DFT results

* Si$_{3}$N$_{4}$(10$\bar{1}$0) (β), bare then modified, 2 N ⟶ 3 O at 3.0 nm⁻², recoil ejection of SiO3 from the surface, 27.13 eV outward normal kick, whole SiO$_{3}$ moiety with shared ligands, anchored by 1 Si-N and 3 O-Si bonds, Si 1.04 Å below the highest atom, 1.32 nm² cell, 0 K, 1 trajectory: r2SCAN molecular dynamics magnetic moment within the SiO3's atomic spheres (at 66.2 fs) 0.88 μB, magnetic moment within the SiO3's atomic spheres (at 78.61 fs) 0.86 μB, magnetic moment within the SiO3's atomic spheres (at 93.87 fs) 1.14 μB, magnetic moment within the SiO3's atomic spheres (at 110.17 fs) 1.22 μB